Relaxed structures from a DFT study of randomly placed Sn atoms on Si sites in CoSi2 (Fm-3m); 2.9 per 100 lattice sites, or 4% of the Si sites

They can include metastable forms, forms that only their symmetry keeps from distorting, and reference structures, such as a clean host or a free molecule. Many lattices were held, and may come from another functional. Learned potentials proposed many of the starting structures, and made any amorphous part.

A periodic cell (69 Co, 132 Si and 6 Sn atoms), relaxed in PBEsol with the lattice free:
207
Lattice="5.3438 -8.0418 8.076 -10.6751 -8.0312 -2.6896 7.9832 -8.0136 -10.718" pbc="T T T"
Si -1.406 -14.747 -12.033
Co -0.102 -16.148 -10.786
Co 2.654 -13.244 -10.841
Co -2.71 -13.372 -10.696
Co 5.36 -10.671 -10.707
Si 1.304 -17.476 -9.376
Si -1.36 -17.41 -9.356
Si -4.036 -14.719 -9.366
Si -1.451 -14.71 -9.368
Sn 1.245 -14.712 -9.374
Sn 4.047 -14.699 -9.363
Si -1.377 -12.018 -9.366
Si 1.298 -11.942 -9.364
Si 4.012 -11.947 -9.369
Si 6.675 -9.357 -9.354
Si 4 -9.348 -9.368
Co -0.02 -18.747 -8.025
Co -2.692 -16.053 -8.031
Co -5.354 -13.378 -8.038
Co -2.699 -10.684 -8.025
Co 2.662 -10.682 -8.024
Co 8.004 -10.704 -8.021
Co 5.341 -8.024 -8.021
Co 2.645 -16.174 -7.902
Co -0.098 -13.287 -7.949
Co 5.409 -13.287 -7.949
Si 1.318 -20.075 -6.686
Si 3.909 -20.071 -6.673
Si -1.359 -17.386 -6.705
Si -4.027 -14.707 -6.703
Si -1.368 -14.716 -6.68
Si 6.664 -14.69 -6.65
Si -6.697 -12.034 -6.704
Si -4.029 -12.04 -6.703
Si -1.399 -11.999 -6.657
Si 1.332 -12.025 -6.694
Si 3.992 -12.016 -6.677
Si 9.326 -12.042 -6.688
Si -4.033 -9.374 -6.693
Si -1.334 -9.378 -6.704
Si 1.328 -9.357 -6.69
Si 4.003 -9.356 -6.693
Si 6.667 -9.357 -6.692
Si 3.991 -6.685 -6.692
Si 1.285 -17.439 -6.642
Si 3.999 -17.41 -6.613
Si 1.303 -14.71 -6.606
Si 4.01 -14.721 -6.602
Si 6.708 -12.01 -6.645
Co -2.718 -13.377 -5.359
Co -5.366 -10.707 -5.374
Co -0.01 -10.691 -5.353
Co 5.336 -10.687 -5.359
Co 2.669 -8.017 -5.365
Co 2.641 -18.738 -5.308
Co -0.036 -16.066 -5.347
Co 5.339 -16.052 -5.305
Co 2.669 -13.37 -5.345
Co 8.009 -13.384 -5.323
Co -2.656 -8.065 -5.35
Si 1.325 -12.031 -4.095
Si 9.333 -12.046 -4.053
Si 1.383 -20.079 -3.973
Si 3.965 -20.066 -3.954
Si 1.312 -17.381 -3.99
Si 3.989 -17.394 -3.992
Si 6.653 -17.373 -3.954
Si 9.375 -17.354 -3.954
Si -1.358 -17.332 -3.992
Si -4.024 -14.718 -4.01
Si -1.408 -14.736 -4.042
Si 1.327 -14.736 -4.012
Si 3.993 -14.707 -3.989
Si 6.69 -14.726 -3.987
Si 9.329 -14.721 -3.985
Si 12.038 -14.736 -4.011
Si -6.678 -12.056 -4.032
Si -1.353 -12.055 -4.044
Si -4.042 -12.043 -4.033
Si 4.026 -12.04 -4.021
Si 6.655 -12.033 -4.018
Si -9.346 -9.389 -4.023
Si -6.698 -9.393 -4.035
Si -4.018 -9.389 -4.035
Si -1.335 -9.373 -4.018
Si 1.346 -9.356 -4.037
Si 4.027 -9.316 -4.048
Si 6.636 -9.33 -4.024
Si -3.982 -6.734 -4.013
Si -1.331 -6.7 -4.03
Si 1.342 -6.677 -4.029
Si 3.993 -6.681 -4.018
Si 1.33 -4.014 -4.013
Si 6.609 -20.021 -3.945
Co -2.713 -16.065 -2.662
Co 2.668 -16.054 -2.672
Co -0.094 -13.465 -2.747
Co 10.738 -13.453 -2.704
Co -5.357 -13.382 -2.688
Co 5.353 -13.392 -2.679
Co -8.014 -10.734 -2.703
Co -2.69 -10.727 -2.718
Co 2.754 -10.62 -2.744
Co 7.924 -10.633 -2.725
Co -5.348 -8.071 -2.68
Co 0.017 -8.014 -2.715
Co 5.324 -7.995 -2.67
Co -2.64 -5.354 -2.686
Co 2.664 -5.346 -2.686
Co 0.042 -18.664 -2.576
Co 5.29 -18.71 -2.631
Co 8.004 -16.056 -2.628
Si 4.054 -14.769 -1.354
Si -6.691 -12.058 -1.353
Si -4.021 -12.063 -1.36
Si -1.429 -12.052 -1.362
Sn 1.338 -12.05 -1.39
Si -9.371 -9.415 -1.385
Si -6.686 -9.407 -1.359
Si -4.008 -9.395 -1.363
Si -1.336 -9.367 -1.435
Si -6.69 -6.707 -1.413
Si -4.003 -6.694 -1.429
Si -1.307 -6.682 -1.359
Si 1.331 -4.015 -1.352
Si 1.317 -20.065 -1.284
Si -1.379 -17.392 -1.309
Si 1.358 -17.386 -1.293
Si 3.973 -17.391 -1.296
Si 6.671 -17.393 -1.304
Si -1.36 -14.751 -1.333
Si 1.314 -14.8 -1.325
Si 9.346 -14.794 -1.288
Si -4.035 -14.718 -1.342
Si 6.655 -14.731 -1.304
Si 12.004 -14.734 -1.295
Si 4.073 -12.036 -1.336
Si 6.609 -12.044 -1.314
Sn 9.326 -12.04 -1.307
Si 1.343 -9.276 -1.348
Si 4.017 -9.342 -1.325
Si 6.639 -9.343 -1.332
Si 1.341 -6.678 -1.35
Si 3.988 -6.672 -1.339
Si -3.946 -3.962 -1.341
Si -1.315 -4.015 -1.335
Co -2.602 -8.09 -0.099
Co -0.029 -16.084 0.019
Co 5.338 -16.091 0.033
Co 2.807 -13.513 0.016
Co -2.698 -13.407 -0.003
Co -5.351 -10.735 -0.031
Co 5.338 -10.683 0.025
Co -0.113 -10.575 0.007
Co 2.679 -8.003 0.009
Co 0.02 -5.346 -0.006
Co -0.007 -0.02 -0.006
Co 7.928 -13.454 0.104
Si 1.378 -14.85 1.337
Si -1.395 -14.776 1.331
Si -6.668 -12.069 1.341
Si -4.031 -12.056 1.335
Si -1.435 -12.032 1.27
Si -4.029 -9.434 1.297
Si -1.233 -6.681 1.34
Si -1.306 -4.002 1.345
Si 1.346 -4.025 1.346
Si -1.354 -17.42 1.364
Si 4.036 -14.772 1.409
Si 6.645 -14.762 1.4
Si -4.007 -14.741 1.356
Sn 1.326 -12.06 1.438
Si 4.087 -12.046 1.373
Si 6.658 -12.042 1.382
Si 6.661 -9.368 1.377
Si -1.36 -9.314 1.388
Si 1.346 -9.284 1.362
Si 4.01 -9.336 1.353
Si 1.352 -6.669 1.352
Si 4.012 -6.687 1.357
Si 9.329 -12.051 1.453
Co -2.709 -16.1 2.698
Co -0.022 -13.627 2.696
Co -5.329 -13.392 2.675
Co 5.341 -13.394 2.73
Co 7.978 -10.71 2.719
Co -2.736 -10.647 2.65
Co 0.012 -8.005 2.714
Co 5.337 -8.015 2.704
Co 2.672 -5.355 2.694
Co 2.756 -10.616 2.773
Si -4.027 -14.746 4.036
Sn -1.316 -12.069 4.043
Si 6.647 -9.378 4.042
Si -1.322 -9.299 4.045
Si 1.359 -6.688 4.05
Si 4.002 -6.683 4.035
Si -1.386 -14.851 4.071
Si 4.038 -12.04 4.059
Si 1.356 -9.316 4.058
Si 4.052 -9.337 4.085
Si 1.448 -11.997 4.16
Co 5.348 -10.717 5.404
Co 2.696 -8.013 5.394
Co -2.771 -13.454 5.457
Co 0.074 -10.616 5.452
Si 4.013 -9.373 6.726

A periodic cell (69 Co, 132 Si and 6 Sn atoms), relaxed in PBEsol with the lattice free:
207
Lattice="8.0436 8.0399 -5.3634 -10.7042 8.0282 -2.6681 -0.0101 8.0249 13.371" pbc="T T T"
Si -4.021 14.72 -6.672
Si -1.357 14.755 -6.588
Co 7.963 8.09 -5.292
Co -0.007 10.677 -5.329
Co -2.683 13.388 -5.336
Si 4.036 6.707 -4.026
Si 1.331 9.348 -4.009
Si -3.983 9.361 -4.007
Si -1.342 9.366 -3.997
Si 4.016 9.372 -4.023
Si 6.676 9.407 -3.987
Si -3.934 12.049 -3.997
Si -1.332 12.035 -4.015
Si 1.338 12.04 -4.008
Si 3.981 12.001 -4.043
Sn -6.671 12.059 -4.011
Si -3.999 14.747 -4.011
Si -1.331 14.733 -4.007
Si 1.332 14.72 -4.024
Co 2.626 5.443 -2.751
Co -0.011 8.035 -2.665
Co 5.363 8.05 -2.686
Co -2.666 10.709 -2.663
Co 2.655 10.684 -2.689
Co -0.008 13.373 -2.7
Co -2.654 16.076 -2.684
Co -5.318 8.049 -2.637
Co -8.065 10.651 -2.575
Co -5.269 13.472 -2.6
Si 4.012 9.369 -1.352
Si 1.318 12.024 -1.36
Si 4.006 11.96 -1.354
Si -1.347 14.718 -1.354
Si 1.247 14.72 -1.363
Si -1.322 17.406 -1.358
Si -4.01 4.025 -1.321
Si -1.342 4.032 -1.315
Si 1.304 4.066 -1.309
Si -6.669 6.727 -1.292
Si -4.011 6.693 -1.322
Si -1.329 6.708 -1.33
Si 1.339 6.717 -1.338
Si 4.03 6.78 -1.341
Si -9.39 9.352 -1.295
Si -6.674 9.365 -1.301
Si -4 9.396 -1.324
Si -1.337 9.375 -1.336
Si 1.329 9.369 -1.338
Si 6.706 9.365 -1.344
Si -6.67 12.07 -1.26
Si -3.987 12.059 -1.325
Si -1.334 12.054 -1.341
Si -3.97 14.769 -1.307
Si -4.013 17.385 -1.347
Co -2.687 2.68 0.004
Co -5.36 5.348 0.017
Co 0.02 5.376 0.014
Co -8.031 8.044 0.031
Co 2.687 8.045 -0.006
Co -2.672 8.055 0
Co -5.331 10.731 0.003
Co -0.007 10.715 -0.014
Co 5.35 10.685 -0.005
Co -2.652 13.398 0.002
Co -5.344 16.069 0.01
Co -0.005 16.055 -0.026
Co -2.68 18.707 -0.023
Co 2.588 13.292 0.055
Si -1.299 3.987 1.308
Si -4.017 6.703 1.261
Si -1.335 6.703 1.265
Si 1.363 6.711 1.33
Si 4.019 6.714 1.344
Si -6.711 9.42 1.307
Si -4.012 9.387 1.33
Si -1.335 9.392 1.323
Si 1.375 9.41 1.298
Si 4.021 9.369 1.343
Si -9.35 12.038 1.335
Si -6.689 12.048 1.345
Si 4.009 12.021 1.322
Si 6.69 12.025 1.325
Si -3.997 12.066 1.327
Si -1.331 12.054 1.328
Si -6.663 14.73 1.333
Si -4.008 14.716 1.33
Si -1.328 14.729 1.334
Si 1.318 14.716 1.327
Si -4.011 17.395 1.335
Si -1.365 17.358 1.296
Si 1.342 17.386 1.292
Si -1.328 20.052 1.286
Si 1.337 4.023 1.36
Si -9.368 9.373 1.355
Si 1.303 12.016 1.37
Si 4.001 14.72 1.397
Co -2.685 5.223 2.555
Co -5.432 8.108 2.592
Co 0.08 8.124 2.601
Co 5.334 13.356 2.648
Co -0.05 18.655 2.587
Co -2.723 21.325 2.589
Co 0.007 2.675 2.689
Co 2.683 5.365 2.674
Co -8.028 10.711 2.674
Co -2.67 10.727 2.655
Co 2.692 10.711 2.678
Co -5.35 13.382 2.657
Co -0.006 13.392 2.674
Co -2.681 16.05 2.661
Co 2.653 16.051 2.657
Co -5.351 18.73 2.669
Si -1.348 3.924 4.022
Sn -4.094 6.68 4.015
Sn -1.275 6.692 4.009
Si 1.431 6.697 4.01
Si -6.715 9.367 4.008
Si 1.364 9.391 4.012
Si 4.023 9.373 4.002
Si -4.021 9.452 3.993
Si -1.328 9.459 3.999
Si -6.685 12.047 3.981
Si 4.013 12.043 4.01
Si 6.665 11.993 3.96
Si -4.018 12.057 3.994
Si -1.332 12.065 3.997
Si 1.351 12.058 3.994
Si 6.686 14.641 3.986
Si -6.681 14.713 3.996
Si -4.012 14.718 3.982
Si -1.336 14.728 3.997
Si 1.33 14.711 4.01
Si 3.995 14.7 3.997
Si 1.325 17.322 4.012
Si -6.684 17.403 3.999
Si -4.007 17.394 3.991
Si -1.344 17.364 3.998
Si -1.416 19.97 3.974
Si -4.028 20.055 4.009
Si -9.341 11.994 4.051
Co 2.7 8.04 5.336
Co -5.372 10.708 5.324
Co 0.03 10.744 5.331
Co -8.001 13.364 5.341
Co -2.67 13.394 5.308
Co 2.673 13.385 5.341
Co -5.337 16.055 5.302
Co -2.674 18.71 5.349
Co 0.068 5.255 5.422
Co 5.282 15.979 5.382
Co -0.009 16.052 5.353
Co 2.745 18.668 5.421
Co -2.694 8.147 5.467
Co 0.01 21.416 5.544
Si 1.388 6.662 6.649
Si -1.297 9.426 6.627
Si -6.686 12.034 6.62
Si -4.036 12.083 6.625
Si -9.346 14.695 6.611
Si -6.669 14.735 6.644
Si -3.98 14.746 6.638
Si -6.649 17.415 6.623
Si -4.076 9.403 6.713
Si 1.358 9.377 6.654
Si 4.02 12.048 6.653
Si -1.342 12.067 6.657
Si 1.334 12.07 6.677
Si -1.347 14.721 6.668
Si 1.334 14.721 6.677
Si 3.98 14.693 6.711
Si 6.624 14.699 6.679
Si -3.985 17.356 6.654
Si -1.336 17.384 6.687
Si 1.331 17.382 6.697
Si 4.034 17.357 6.716
Si -1.359 20.048 6.717
Si -3.996 20.066 6.675
Si -1.345 6.667 6.759
Si 1.357 20.025 6.785
Co 0.082 7.976 7.944
Co 2.675 10.728 7.983
Co -2.748 10.795 7.953
Co -0.014 13.397 8
Co 5.36 13.368 8.023
Co -5.283 13.462 7.957
Co -2.661 16.049 8.023
Co -7.953 16.122 7.952
Co 2.666 16.052 8.029
Co -5.272 18.668 7.954
Si 1.414 9.397 9.339
Si 4.013 12.044 9.28
Si 1.338 12.065 9.331
Si 1.293 14.751 9.333
Si -4.096 9.354 9.351
Sn -1.348 9.361 9.356
Sn -6.702 12.043 9.367
Si -3.956 12.059 9.383
Si -1.336 12.134 9.361
Sn -9.366 14.708 9.366
Si -3.988 14.74 9.372
Si -1.34 14.728 9.364
Si -6.598 14.797 9.356
Si -6.669 17.353 9.378
Co 0.052 10.787 10.747
Co -2.68 13.401 10.728
Si 1.334 9.435 12.048
Si -1.363 9.373 12.1

A periodic cell (69 Co, 132 Si and 6 Sn atoms), relaxed in PBEsol with the lattice free:
207
Lattice="10.7152 -2.6926 8.0092 2.667 13.3895 -0.0088 -5.3654 2.6754 13.3536" pbc="T T T"
Si 1.347 1.323 1.328
Si 1.355 4.02 1.329
Si 1.352 9.38 1.312
Si 3.998 12.034 1.325
Si 1.38 6.742 1.35
Co 2.673 -0.029 2.65
Co 0.016 2.657 2.655
Co 2.686 5.376 2.665
Co 5.331 8.032 2.677
Co 2.67 10.704 2.657
Si 1.345 4.019 3.914
Si -1.326 1.339 3.996
Si 1.342 1.309 3.978
Si 4.032 1.287 3.961
Si 4.013 4.035 3.99
Si 1.335 6.713 3.983
Si 4 6.707 4.005
Si 6.669 6.699 4.002
Si 1.349 9.387 4
Si 3.998 9.371 3.993
Si 6.678 9.352 4.004
Si 1.332 12.029 3.992
Si 4.001 12.041 3.981
Si 6.671 12.034 3.979
Co 2.743 2.609 5.246
Co 5.357 -0.026 5.322
Co 7.958 2.758 5.275
Co -0.057 5.416 5.255
Co 5.331 5.377 5.335
Co 2.662 8.044 5.326
Co 8.03 8.012 5.319
Co 0.002 10.717 5.348
Co 5.33 10.702 5.312
Co 2.656 13.374 5.3
Si 6.704 -1.361 6.649
Si 1.297 1.278 6.632
Si 4.009 1.322 6.646
Si 6.691 6.694 6.646
Si 9.404 9.318 6.631
Si 6.686 9.363 6.627
Si 3.993 12.034 6.64
Si 6.678 12.031 6.583
Si -1.351 1.305 6.667
Si 6.625 1.318 6.662
Sn 9.38 1.343 6.664
Si -1.4 4.022 6.675
Sn 1.331 3.998 6.663
Si 4.078 4.012 6.662
Si 6.682 4.037 6.665
Si 9.395 4.089 6.664
Si -1.317 6.665 6.71
Si 3.996 6.707 6.655
Si 9.386 6.701 6.65
Si 1.324 6.768 6.667
Si 1.323 9.375 6.67
Si 3.999 9.38 6.652
Si 1.332 12.057 6.656
Co 2.611 0.052 7.945
Co 8.093 10.63 7.912
Co 5.355 2.659 7.994
Co 8.048 5.363 7.981
Co -0.015 8.038 8.02
Co 10.748 8.01 7.976
Co 5.346 8.055 7.966
Co 2.66 10.715 7.977
Co -0.005 13.365 8.004
Co 7.983 -0.078 8.055
Co -0.094 2.608 8.071
Co 10.801 2.744 8.065
Co 2.707 5.413 8.065
Si 6.7 6.691 9.242
Si 9.392 -1.369 9.347
Si 6.703 1.332 9.345
Si 4.006 1.394 9.332
Si 3.975 3.978 9.318
Si 6.738 3.976 9.289
Si 9.393 4.038 9.328
Si 4.023 6.738 9.275
Si 9.4 6.695 9.308
Si 6.687 9.299 9.319
Si 12.058 9.347 9.334
Si 1.292 9.419 9.311
Si 3.978 9.366 9.312
Si 9.433 9.379 9.284
Si 1.31 12.031 9.332
Si 3.923 12.043 9.333
Sn 6.686 12.034 9.332
Si -1.377 1.299 9.38
Si 1.295 1.312 9.352
Si 9.403 1.318 9.399
Si -1.367 3.995 9.376
Si 1.306 4.012 9.421
Si -1.347 6.699 9.353
Si 1.298 6.688 9.353
Si -1.343 9.377 9.354
Si 9.424 12.002 9.366
Si -1.344 12.059 9.355
Co 5.364 5.24 10.544
Co 8.074 2.674 10.643
Co 2.569 8.111 10.617
Co 8.125 8.103 10.594
Co -2.682 2.648 10.716
Co 2.631 2.65 10.685
Co -0.041 5.346 10.692
Co 10.73 5.372 10.656
Co -2.674 8.047 10.682
Co 5.262 10.629 10.724
Co -0.023 10.727 10.681
Co 10.734 10.683 10.681
Co 2.631 13.361 10.683
Co 5.431 0.046 10.759
Si 1.293 1.313 12.015
Si 3.997 1.322 11.957
Si 9.381 1.315 11.998
Si 6.753 1.354 12.027
Si 4.001 3.932 12.001
Si -4.011 3.995 12.03
Si -1.36 4.001 12.03
Si 1.29 3.984 12.035
Si 6.745 3.958 11.978
Si 9.375 4.042 11.972
Si -3.946 6.697 12.015
Si -1.365 6.694 12.027
Si 1.219 6.693 12.024
Sn 3.934 6.678 12.018
Sn 6.755 6.704 12.018
Si 9.47 6.697 12.007
Si -1.347 9.384 12.014
Si 1.287 9.386 12.025
Si 6.695 9.438 12.024
Si 9.395 9.371 12.017
Si 1.299 12.042 12.028
Si 3.936 12.008 12.004
Si 9.395 12.028 12.017
Si -1.349 12.054 12.014
Si -1.356 14.713 12.027
Si 1.307 14.695 12.022
Si 3.945 9.424 12.07
Si 6.689 12.038 12.086
Co 8.061 -0.023 13.341
Co 5.431 2.74 13.314
Co -2.669 10.726 13.341
Co 5.248 13.305 13.291
Co -0.042 2.648 13.356
Co -2.688 5.345 13.362
Co 2.564 5.27 13.433
Co 8.122 5.295 13.432
Co -0.035 8.042 13.361
Co 2.602 10.711 13.388
Co 8.058 10.7 13.354
Co -0.03 13.377 13.359
Co -2.689 16.053 13.351
Co 5.336 8.141 13.498
Si 1.24 1.315 14.698
Sn 4.006 1.32 14.695
Si 6.762 1.315 14.691
Si -1.366 3.999 14.683
Si 1.262 3.971 14.726
Si 6.72 4.018 14.714
Si 4.013 4.076 14.695
Si -1.365 6.701 14.683
Si 1.294 6.698 14.7
Si 9.387 6.703 14.709
Si -1.356 9.384 14.685
Si 1.291 9.363 14.705
Si 3.95 9.409 14.733
Si 6.727 9.387 14.734
Si 9.376 9.351 14.684
Si -1.354 12.046 14.691
Si 1.29 12.049 14.705
Si 3.974 12.026 14.701
Si 6.682 11.961 14.698
Si 9.403 12.022 14.677
Si 1.303 14.697 14.684
Si 3.987 6.698 14.784
Si 6.71 6.692 14.781
Co 8.042 2.66 16.043
Co -0.053 5.36 16.008
Co 5.363 5.353 16.048
Co 2.633 8.038 16.036
Co 8.052 8.039 16.044
Co 5.336 10.707 16.042
Co 2.643 13.363 16.035
Co 5.434 -0.103 16.077
Co 2.583 2.71 16.105
Si 4.008 4.008 17.296
Si 1.269 6.717 17.331
Si 1.319 1.296 17.373
Si 4.023 1.306 17.426
Si 6.736 1.276 17.352
Si 6.712 4.007 17.358
Si 1.279 4.05 17.369
Si 4.002 6.71 17.365
Si 6.708 6.693 17.376
Si 4.004 9.356 17.356
Si 6.694 9.372 17.359
Si 3.99 12.035 17.353
Si 6.698 12.019 17.365
Si 9.397 11.993 17.38
Co 5.439 2.598 18.636
Co 5.366 8.033 18.675
Co 8.035 10.691 18.696
Co 5.347 13.353 18.675
Si 4.019 1.245 20.037
Si 6.711 6.704 20.019
Si 6.707 9.347 20.013
Si 6.699 12.022 20.014
